Calculated properties

Q: What does PET-OMat-S (machine-learned potential) give for selenium-site bromine (site 2 of 6) in Bi3InSe6 in P21/m (substituted fraction x = 1/24)?
A: The energy of substitution is -0.73 eV.

Q: What does r2SCAN+D3(BJ) give for tellurium-site bismuth (site 4 of 4) in ordered Hg0.125Zn0.875S0.5Te0.5 in P3m1 (substituted fraction x = 1/12) (remark: doubtful)?
A: The total magnetic moment per cell is 0.206 μB and the maximum local spin moment is 0.038 μB.

Task: estimate the EAM (force field) result for NiAu8 in I4/mmm (remark: without LO-TO splitting).
Answer: highest phonon wavenumber at q = 0 (without LO–TO splitting) 142 cm-1

Q: What does r2SCAN give for a neutral vacant selenium site (next to 3 As) in a sheet of BiAsSe3 (cell size N_atoms = 45)?
A: The work function φ is 4.52 eV.